First-principles data

Compound & Case & Method & Remark & C_Q (e²qQ/h) of ¹⁷O [MHz] \\
\hline
InGaZnO₄ in the amorphous phase & O atom (bonded to 1 In, 1 Ga and 2 Zn; 3.08 Å from the defect) at an O vacancy (charge 0; the missing O was bonded to 2 In, 1 Ga and 1 Zn; nearest metals In at 1.8 Å, Zn at 1.9 Å, Ga at 2.2 Å, In at 2.7 Å and Zn at 3.2 Å) & HSE06 on r2SCAN geometries & such values missed their lab check; a learned potential made the glass; the sign means little, as η is near 1 & 2.25 \\